Task: estimate the r2SCAN meta-GGA result for ScAg2Au (No. 59).
Answer: plasma energy 4.17 eV, square root of the mean-square Fermi velocity 5.52 ×10⁵ m/s, resistivity–mean free path product (ρλ) 17.4 ×10⁻¹⁶ Ω m², minimum plasma frequency 3.50 eV, largest intraband plasma frequency 4.50 eV and product of resistivity and electron mean free path along the most favourable axis 15.2 ×10⁻¹⁶ Ω m²

Task: estimate the r2SCAN meta-GGA result for Sc5ZrN4 (C2/m).
Answer: plasma energy 2.70 eV, square root of the mean-square Fermi velocity 3.62 ×10⁵ m/s, resistivity–mean free path product (ρλ) 25.9 ×10⁻¹⁶ Ω m², minimum plasma frequency 1.83 eV, largest intraband plasma frequency 3.64 eV and product of resistivity and electron mean free path along the most favourable axis 14.6 ×10⁻¹⁶ Ω m²

Q: What does r2SCAN meta-GGA give for Pd3CuAu4 (No. 12)?
A: The plasma energy is 6.11 eV, the square root of the mean-square Fermi velocity is 8.70 ×10⁵ m/s, the resistivity–mean free path product (ρλ) is 11.8 ×10⁻¹⁶ Ω m², the minimum plasma frequency is 5.86 eV, the largest intraband plasma frequency is 6.41 eV and the product of resistivity and electron mean free path along the most favourable axis is 10.6 ×10⁻¹⁶ Ω m².

Q: What does r2SCAN meta-GGA give for Ta2IrPd (No. 123)?
A: The plasma energy is 6.30 eV, the square root of the mean-square Fermi velocity is 5.93 ×10⁵ m/s, the resistivity–mean free path product (ρλ) is 7.77 ×10⁻¹⁶ Ω m², the minimum plasma frequency is 5.45 eV, the largest intraband plasma frequency is 6.69 eV and the product of resistivity and electron mean free path along the most favourable axis is 6.81 ×10⁻¹⁶ Ω m².

Task: estimate the r2SCAN meta-GGA result for BaPt5Ge2 (No. 71).
Answer: plasma energy 3.79 eV, square root of the mean-square Fermi velocity 5.53 ×10⁵ m/s, resistivity–mean free path product (ρλ) 20.2 ×10⁻¹⁶ Ω m², minimum plasma frequency 2.87 eV, largest intraband plasma frequency 4.61 eV and product of resistivity and electron mean free path along the most favourable axis 14.0 ×10⁻¹⁶ Ω m²

Q: What does r2SCAN+rVV10 give for Ba2Ni (No. 186)?
A: The plasma energy is 2.28 eV, the square root of the mean-square Fermi velocity is 4.33 ×10⁵ m/s, the resistivity–mean free path product (ρλ) is 41.3 ×10⁻¹⁶ Ω m², the minimum plasma frequency is 2.24 eV, the largest intraband plasma frequency is 2.35 eV and the product of resistivity and electron mean free path along the most favourable axis is 38.7 ×10⁻¹⁶ Ω m².

Q: What does r2SCAN meta-GGA give for ZrTiPd2 (P21/m)?
A: The plasma energy is 3.13 eV, the square root of the mean-square Fermi velocity is 2.85 ×10⁵ m/s, the resistivity–mean free path product (ρλ) is 15.3 ×10⁻¹⁶ Ω m², the minimum plasma frequency is 2.58 eV, the largest intraband plasma frequency is 3.91 eV and the product of resistivity and electron mean free path along the most favourable axis is 10.1 ×10⁻¹⁶ Ω m².

Q: What does r2SCAN meta-GGA give for Hf6Ni16Si7 (Fm-3m)?
A: The plasma energy is 2.04 eV, the square root of the mean-square Fermi velocity is 2.01 ×10⁵ m/s and the resistivity–mean free path product (ρλ) is 26.5 ×10⁻¹⁶ Ω m².